## Mn2NNi (space group P63/mmc)
r²SCAN results
nearest-neighbour bond length d(Mn–N): 2.02 angstrom
nearest-neighbour bond length d(Mn–Ni): 2.53 angstrom

## HfAg4 (space group I4/m)
r²SCAN results
nearest-neighbour Ag–Ag distance: 2.86 angstrom
nearest-neighbour bond length d(Hf–Ag): 2.90 angstrom

## CSScY (space group R3m)
r²SCAN results
nearest-neighbour bond length d(Sc–C): 2.41 angstrom
nearest-neighbour bond length d(Y–C): 2.47 angstrom
nearest-neighbour bond length d(Sc–S): 2.67 angstrom

## C20H22N4O6S2 (space group P-1)
r2SCAN+rVV10 results
nearest-neighbour bond length d(O–S): 1.53 angstrom

## Pd6Si (space group Cmcm)
r²SCAN results
nearest-neighbour bond length d(Pd–Si): 2.41 angstrom

## LaLi3Np2S6 (space group C2/m)
r²SCAN results
nearest-neighbour bond length d(Li–S): 2.70 angstrom
nearest-neighbour bond length d(Np–S): 2.81 angstrom
nearest-neighbour bond length d(La–S): 2.87 angstrom

## B2RhRuSr (space group I-4m2)
r²SCAN results
nearest-neighbour bond length d(Rh–B): 2.09 angstrom
nearest-neighbour bond length d(Ru–B): 2.09 angstrom
nearest-neighbour bond length d(Sr–B): 3.26 angstrom

## CaPtSi (space group P21/c)
r²SCAN results
nearest-neighbour bond length d(Pt–Si): 2.35 angstrom
nearest-neighbour bond length d(Ca–Pt): 2.94 angstrom

## Cl6KLi2Sb (space group R-3)
r2SCAN+rVV10 results
nearest-neighbour bond length d(Li–Cl): 2.52 angstrom
nearest-neighbour bond length d(Sb–Cl): 2.66 angstrom
nearest-neighbour bond length d(K–Cl): 3.11 angstrom

## KScIn2Cl6 (space group R-3)
r2SCAN+rVV10 results
nearest-neighbour bond length d(Sc–Cl): 2.48 angstrom
nearest-neighbour bond length d(K–Cl): 3.06 angstrom
nearest-neighbour bond length d(In–Cl): 3.07 angstrom

## GeMoNi (space group Pnma)
r²SCAN results
nearest-neighbour bond length d(Ni–Ge): 2.31 angstrom
nearest-neighbour bond length d(Mo–Ge): 2.62 angstrom

## AgPdY4 (space group F-43m)
r²SCAN results
nearest-neighbour bond length d(Y–Pd): 2.86 angstrom
nearest-neighbour Ag–Ag distance: 3.17 angstrom
nearest-neighbour bond length d(Y–Ag): 3.22 angstrom

## GeLa6S5 (space group C2/m)
r2SCAN+rVV10 results
nearest-neighbour bond length d(La–S): 2.96 angstrom
nearest-neighbour bond length d(La–Ge): 2.98 angstrom

## AuSb2Sm (space group P4/nmm)
r2SCAN+rVV10 results
nearest-neighbour bond length d(Au–Sb): 2.85 angstrom
nearest-neighbour Sb–Sb distance: 3.09 angstrom
nearest-neighbour bond length d(Sm–Sb): 3.19 angstrom

## Ir4MnSi3Y2 (space group P-4m2)
r²SCAN results
nearest-neighbour bond length d(Ir–Si): 2.36 angstrom
nearest-neighbour bond length d(Mn–Ir): 2.45 angstrom
nearest-neighbour bond length d(Y–Ir): 3.12 angstrom

## Ga3Pd4Sr2Y (space group P-4m2)
r²SCAN results
nearest-neighbour bond length d(Pd–Ga): 2.54 angstrom
nearest-neighbour bond length d(Y–Pd): 2.80 angstrom
nearest-neighbour bond length d(Sr–Pd): 3.34 angstrom